clean (0001) surface of ruthenium, band of the C-O stretch of O bonded to C and Ru (the lower in wavenumber of 2 such; one mode per cell) at the reacting site after the step W(CO)6 → W(CO)5* + CO*, 1.0 nm² cell
functional: r2SCAN+rVV10
remark: such values missed their lab check in r2SCAN+rVV10; the product may have lower forms
harmonic wavenumber: 1518 cm-1

hydroxylated α-cristobalite SiO₂(101) (single silanols, 4.9 OH/nm²), band of the bend of OH bonded to Si (the higher in wavenumber of 2 such; one mode per cell) at the reacting site after the step O-SiMe3* + ZnEt2 → O-ZnEt* + SiMe3Et (earlier: SiMe3(NMe2) binds at O-H and loses NMe2 as HNMe2), 1.6 nm² cell
functional: GGA-PBEsol
remark: such values missed their lab check in r2SCAN+rVV10; the product may have lower forms
harmonic wavenumber: 979 cm-1